DFT results

crystal, symmetry, case, method, result
SrNiGaGe2, "I4mm, no. 107", in the SrNiSnGe2 lattice, r2SCAN+rVV10, DOS within ~0.2 eV of EF 0.339 states/eV per atom
EuAgSn3, "I4mm, no. 107", -, AM05+U+SOC, DOS within ~0.2 eV of EF 0.302 states/eV per atom; maximum atom-resolved spin moment 6.752 μ_B; largest single-atom μ_orb (magnitude) 0.015 μ_B
1T-VTe2, "P-3m1, no. 164", "-4.5% (0001) biaxial strain, out-of-plane dimension fixed", r2SCAN+rVV10, DOS within ~0.2 eV of EF 0.633 states/eV per atom; ⟨vF⟩ 2.549 10⁵ m/s; DOS spin polarization near EF 67.91 %; maximum atom-resolved spin moment 1.461 μ_B
Ru3Mo3N4, P4mm, on the lattice of Nb3Mo3N4, DFT (PBEsol), DOS within ~0.2 eV of EF 0.925 states/eV per atom; DOS spin polarization near EF -10.32 %; maximum atom-resolved spin moment 0.415 μ_B
MgCaScIn, F-43m, -, r2SCAN meta-GGA, DOS within ~0.2 eV of EF 0.585 states/eV per atom; ⟨vF⟩ 3.359 10⁵ m/s; directionally averaged bare plasma frequency 2.688 eV; orientationally averaged ρλ figure of merit 25.55 10⁻¹⁶ Ω m²
ordered Sn0.25Si0.75, "P-6m2, no. 187", +0.5% uniaxial deformation along [0001], DFT-LDA, DOS within ~0.2 eV of EF 0.113 states/eV per atom
Y3IrCu2Al3, P-62m, -, r2SCAN meta-GGA, DOS within ~0.2 eV of EF 0.792 states/eV per atom
V3WRu2, "P4/mmm, no. 123", -, SG4, DOS within ~0.2 eV of EF 0.964 states/eV per atom